With r²SCAN+rVV10, we obtain for 1L Bi2Te3 in contact with Ni (111) an unrelaxed separation energy per unit area of 1.42 J m-2, a vertical distance between the monolayer and the surface of 2.19 Å, a contact work function of 5.03 eV and a vacuum level (VL) shift due to the added sheet of -0.547 eV.
With DFT-r2SCAN, we obtain for Al9Ga2La3 (No. 71) a ρ_calc of 4.52 g cm⁻³, a formation energy with respect to competing phases of 48 meV/atom, an E_coh per atom of 3.98 eV/atom and a total density of states (TDOS) at EF of 0.27 per eV per atom.
Calculations on Fm-3m TiN (100)/I4/mmm Ca4Bi2O (001) with r²SCAN+rVV10 (remark: this method failed a lab check: work of separation) yield a work of separation of 0.712 J m-2.
With r²SCAN+rVV10 with HSE06 band edges, we obtain for Fm-3m AgBr(110) on P21/c TaON(111) a VBM of AgBr relative to TaON of 0.996 eV and a CBM of AgBr relative to TaON of -0.137 eV.